Within r²SCAN+D3(BJ), substitutional As on the S site (site 2 of 7) in TiSn3S7Te (space group #156) (substitution level 1/21) is found to have a density of states within about 0.4 eV of the Fermi energy of 0.294 states/eV per atom.

Within GGA-PBEsol, a neutral Au vacancy (next to 7 In and 1 Sb) in Au3In4Sb2 (space group #156) (36-atom supercell) is found to have a density of states within about 0.4 eV of the Fermi energy of 0.376 states/eV per atom.

Substitutional Cu on the Ti site in Ti2Ag (space group #139) (substitution level 1/18) was studied in GGA-PBEsol, where its density of states within about 0.4 eV of the Fermi energy equals 0.822 states/eV per atom.

Ba4GeP (space group P4/mmm) was studied in DFT-LDA, where its density of states within about 0.4 eV of the Fermi energy equals 0.907 states/eV per atom.

Within r²SCAN+SOC, a neutral H interstitial in Ti3Nb2 (space group I4/mmm) (25-atom cell) is found to have a density of states within about 0.4 eV of the Fermi energy of 1.347 states/eV per atom.

Within BLYP, a neutral interstitial B atom in Zr4Zn3Al (space group #123) (32-atom supercell) is found to have a density of states within about 0.4 eV of the Fermi energy of 0.684 states/eV per atom.

Sc3Au2Zn4 (space group #12) was studied in GGA-PBEsol, where its density of states within about 0.4 eV of the Fermi energy equals 0.625 states/eV per atom.

A neutral B vacancy (next to 1 B) in W3RhB3 (space group #63) (42-atom supercell) was studied in GGA-PBEsol, where its density of states within about 0.4 eV of the Fermi energy equals 0.440 states/eV per atom.